Calculations on HgBe3S3Se (space group Pmm2) with r2SCAN meta-GGA yield a mh* (harmonic average over directions) of 0.496 m0, a Hill shear modulus of 43.01 GPa, a Hill-averaged Young's modulus of 109.9 GPa, a Poisson's ratio (Hill) of 0.277 and a longitudinal acoustic velocity (polycrystalline average) of 5.424 km/s.
With r2SCAN meta-GGA, we obtain for lithium scandate (space group R-3m, No. 166) (remark: doubtful) a mh* (harmonic average over directions) of 1.175 m0.
Calculations on CdMgS2 (space group I-42d) with HSE06 hybrid DFT (remark: doubtful: two programs disagree under PBEsol) yield a mh* (harmonic average over directions) of 0.556 m0.
With r2SCAN meta-GGA, we obtain for AgScO2 (space group P6_3/mmc, No. 194) a mh* (harmonic average over directions) of 1.606 m0, a Hill shear modulus of 39.02 GPa, a Hill-averaged Young's modulus of 106.8 GPa, an elastic stiffness constant C11 of 215.3 GPa and an elastic stiffness constant C12 of 68.78 GPa.
Calculations on C2I4O2Pt2 (space group C2/c) (-1.6% biaxial strain in the (010) plane) with r2SCAN+D3(BJ) (remark: doubtful) yield a mh* (harmonic average over directions) of 1.920 m0.
Calculations on Pb2GeCl6 (space group C2/m) (on the lattice of Pb2GeBr6) with rVV10 yield a mh* (harmonic average over directions) of 1.936 m0.
Calculations on Cd5Mg2STe6 (space group Cm, No. 8) (+1% uniaxial strain along [010]) with r2SCAN meta-GGA yield a mh* (harmonic average over directions) of 0.470 m0, an E_strained − E_unstrained of 0.369 meV atom⁻¹ and a uniaxial tensile stress (negative in compression) of 0.397 GPa.
Calculations on AlB2N3 (space group Cm) (at 3 GPa) with GLLB-SC (remark: doubtful) yield a mh* (harmonic average over directions) of 1.185 m0.
Calculations on Zn4Mg2SSe5 (space group Cm, No. 8) with r2SCAN meta-GGA yield a mh* (harmonic average over directions) of 0.413 m0.
With DFT-LDA, we obtain for beta-Li3N (space group P63/mmc) (+4.5% shear strain between [11-20] and [1-100]) a mh* (harmonic average over directions) of 1.079 m0, an E_strained − E_unstrained of 2.437 meV atom⁻¹ and a τ of 2.102 GPa.
Calculations on 15R-zinc sulphide (+1.5% uniaxial strain along [0001]) with vdW-DF-C09 yield a mh* (harmonic average over directions) of 0.426 m0. Experimentally, unstrained ZnS (phase not stated) has a hole mass of 0.59 m_e.
With vdW-DF-C09, we obtain for Cd3MgSe4 (space group R3m, No. 160) a mh* (harmonic average over directions) of 0.244 m0.
With r2SCAN+SOC, we obtain for Hg3SnS4 (space group P-43m, No. 215) (+1% biaxial strain in the (001) plane) (remark: doubtful) a mh* (harmonic average over directions) of 0.993 m0.
Calculations on AgCuBi2O4 (space group P-6m2, No. 187) (on the lattice of Y2CuAgO4) with DFT (PBEsol) (remark: doubtful: the gap is so narrow that the bands may be inverted) yield a mh* (harmonic average over directions) of 1.261 m0.
With r2SCAN+rVV10, we obtain for CrSCl (space group Pmmn) (+1% biaxial strain in the (001) plane) a mh* (harmonic average over directions) of 0.859 m0, a highest spin moment of any atom of 3.050 μB, an E_strained − E_unstrained of 1.833 meV atom⁻¹ and a ⟨σ∥⟩ (tension positive) of 1.566 GPa.
With OFR2, we obtain for MgBa2SeO6 (space group Fm-3m, No. 225) (remark: doubtful) a mh* (harmonic average over directions) of 1.309 m0.
With DFT (PBEsol), we obtain for Be2STe (space group I-42d, No. 122) a mh* (harmonic average over directions) of 0.527 m0, a Hill shear modulus of 51.84 GPa, a Hill-averaged Young's modulus of 126.6 GPa, an elastic stiffness constant C11 of 125.4 GPa and an elastic stiffness constant C12 of 49.51 GPa.
With v2-sregTM, we obtain for Na2ScBiSe2S2 (space group P2/m) (+0.5% biaxial strain in the (001) plane) a mh* (harmonic average over directions) of 0.439 m0 and a median optical transition energy E_med of 4.370 eV.
With WC, we obtain for calcium carbide (space group I4/mmm, No. 139) (-3.6% biaxial strain in the (110) plane) a mh* (harmonic average over directions) of 1.775 m0.
With mTASK, we obtain for lithium hexafluoroplumbate (space group P-31m, No. 162) (remark: doubtful) a mh* (harmonic average over directions) of 6.144 m0.
Calculations on selenium trioxide (space group P-42_1c, No. 114) (at 6 GPa) with r2SCAN+D3(BJ) (remark: doubtful) yield a mh* (harmonic average over directions) of 4.744 m0.
Calculations on VTlF8 (space group Amm2, No. 38) with BEEF-vdW (remark: doubtful) yield a mh* (harmonic average over directions) of 0.948 m0.
Calculations on cubic calcium metasilicate perovskite (-0.75% biaxial strain in the (001) plane) with DFT-LDA yield a mh* (harmonic average over directions) of 0.878 m0.
Calculations on carbon dioxide (space group Pbcn, No. 60) (at 6 GPa) with r2SCAN+D3(BJ)-ATM (remark: doubtful) yield a mh* (harmonic average over directions) of 2.063 m0.
Calculations on h-BN (space group P63/mmc) (+1.5% uniaxial strain along [1-100], other dimensions held) with non-SCC DFTB+LJ (tight binding) (remark: doubtful) yield a mh* (harmonic average over directions) of 0.965 m0.
With DFT-LDA, we obtain for GaAgOS (space group P2_1/c, No. 14) a mh* (harmonic average over directions) of 0.972 m0.
Calculations on X2-YSO with r2SCAN meta-GGA (remark: doubtful) yield a mh* (harmonic average over directions) of 2.126 m0.
With r2SCAN meta-GGA, we obtain for C10H8BrN3O2 (space group P2_1/m, No. 11) (+2% biaxial strain in the (001) plane, other dimensions held) (remark: doubtful: the k-points may have missed a band edge, or a crossing of bands) a mh* (harmonic average over directions) of 5.312 m0.
With mBEEF, we obtain for carbon disulfide (space group P4_2/mnm, No. 136) (+1.5% biaxial strain in the (001) plane) (remark: doubtful) a mh* (harmonic average over directions) of 1.381 m0.
Calculations on Cs2PdO2 (space group Immm) (on the lattice of Rb2PdO2) with DFT (PBEsol) yield a mh* (harmonic average over directions) of 1.145 m0, a Hill shear modulus of 39.30 GPa, a Hill-averaged Young's modulus of 104.1 GPa, a Poisson's ratio (Hill) of 0.325 and a longitudinal acoustic velocity (polycrystalline average) of 4.447 km/s.
With r2SCAN meta-GGA, we obtain for Ba2SnO2Te2 (space group P21/m) (remark: doubtful) a mh* (harmonic average over directions) of 1.492 m0.
With DFT (PBEsol), we obtain for SrPbSn2O6 (space group I-42m) (+1.5% biaxial strain in the (100) plane) a mh* (harmonic average over directions) of 1.247 m0, a median optical transition energy E_med of 6.453 eV, an E_strained − E_unstrained of 4.698 meV atom⁻¹ and a ⟨σ∥⟩ (tension positive) of 3.892 GPa.